Calculations on the initial uptake of tricarbonyl(trimethylenemethane)ruthenium after the inhibitor (dimethylamino)trimethylsilane (100 Pa; a full layer wherever it stays) on clean Pt(111) compared with amorphous SiO₂ with an OH density of 4.1 nm⁻² (at 10 Pa precursor) with transition-state theory on rev-vdW-DF2//r²SCAN+rVV10 (no better than guessing on published processes) (remark: this method missed its lab check on sticking probabilities; first steps on ideal surfaces, not a film's selectivity; one patch of a glass that a learned potential made; the limits are for a further step that takes 1 s or no time; the reference surface relaxed to a lower form; the slab has a lower form; this approach missed its lab check on selectivity; uptake on Pt(111) is rough; uptake on SiO2 is rough) yield a lower bound on the base-10 logarithm of the uptake rate on Pt(111) relative to SiO₂ at 150 °C of 22.0, a lower bound on the base-10 logarithm of the uptake rate on Pt(111) relative to SiO₂ at 250 °C of 17.8, an upper limit of log10 of the uptake rate on Pt(111) over that on SiO₂ at 150 °C of 27.2 and an upper limit of log10 of the uptake rate on Pt(111) over that on SiO₂ at 250 °C of 23.3.